Simulation summary

MACE-MPA-0 (machine-learned potential) predicts that InScO₃ (R-3c) has a compression modulus of 137 GPa.

PET-OMAD-S (machine-learned potential) predicts that Cu3Au-type Au₃Pd has a compression modulus of 172 GPa.